Simulation summary

At the r²SCAN+rVV10//rev-vdW-DF2 level, bond scission in adsorbed AlH2(N(CH3)3) yielding the adsorbates AlH2 and N(CH3)3 on the Rh(111) facet (remark: this method puts whole depositions too far uphill; a bond is so stretched that an adsorbate may be little more than its pieces; the slab's lower magnetic state isn't used) shows a ΔE_r (each adsorbed species calculated separately) of 0.43 eV.